Q: What does rev-vdW-DF2//r2SCAN+rVV10 give for SiH3(NSi2H6) adsorbed on a full inhibitor layer of butanethiol (bound by BuSH → C4H9S* + ½ H2; 5.6 per nm²) on bare TiN(100) (1.78 nm² cell) (remark: not checked against measurements; the reference layer relaxed to a lower form)?
A: The E_ads of the molecule (negative = bound) is -0.30 eV.

Q: What does r2SCAN+rVV10 give for the reaction WCl4* + H2 → WHCl3* + HCl on amorphous SiO2 at 4.1 OH per nm² with surface O-WCl4* formed via O-H* + WCl5 → O-WCl4* + HCl (1.45 nm² surface unit cell) (remark: not checked against measurements; one patch of a glass that a learned potential made; the precursor's own reaction is doubtful; the slab has a lower form)?
A: The reaction energy from the separated reactants to the adsorbed products is 0.82 eV, the reaction energy between isolated reactants and isolated products is 1.25 eV and the desorption energy E_des of the gas-phase product is 0.43 eV.

Q: What does r2SCAN+rVV10 give for the reaction Hf(NMe2)4 → HfC8H24N4(H)* (in which the surface's O-H bond parts, with what it took from the surface in brackets; Hf(NMe2)4 = tetrakis(dimethylamido)hafnium) at a full inhibitor layer of pinacolborane (bound by HBpin + H* → BC6H12O2* + H2; 3.3 per nm²), less one molecule per cell, on OH-terminated amorphous HfO2 (6.7 OH nm⁻²) (1.19 nm² surface unit cell) (remark: not checked against measurements; one patch of a glass that a learned potential made)?
A: The reaction energy from the separated reactants to the adsorbed products is -0.53 eV.

Q: What does transition-state theory on rev-vdW-DF2//r2SCAN+rVV10 give for the reaction HfCp(NMe2)3 → C11H22HfN3* + H* (by C-H scission; HfCp(NMe2)3 = (cyclopentadienyl)tris(dimethylamido)hafnium) at a full inhibitor layer of butyltrihydroxysilane (bound by Si(nBu)(OH)3 → SiC4H11O3* + ½ H2; 5.4 per nm²), less one molecule per cell, on W (110), bare (1.48 nm² supercell, gas pressure 10 Pa) (remark: not checked against measurements; from a constrained structure, not a true saddle; the reference layer relaxed to a lower form; with estimated vibrations)?
A: The log k (base 10, k in s⁻¹) for the surface reaction from the adsorbed state at 250 °C is -51.4.